{"formula": "tetragonal Au4GaSnSb2(100) slab", "sg": "I4/mmm, tetragonal", "case": "slab thickness = 8.4 Å", "xc": "HISS", "electronic density of states near the Fermi level (within about 0.2 eV) [states/eV per atom]": 0.404}
{"formula": "Pd2AgGa", "case": "(110) thin film, ~8 Å thick, outermost Ag replaced by Cu", "xc": "r²SCAN", "remark": "doubtful", "electronic density of states near the Fermi level (within about 0.2 eV) [states/eV per atom]": 0.323}